1. AgPdY2 [P4/mmm]: MACE-MPA-0 (machine-learned potential) frequency of the lowest Γ-point optical mode (negative values denote imaginary frequencies) 72.31 1/cm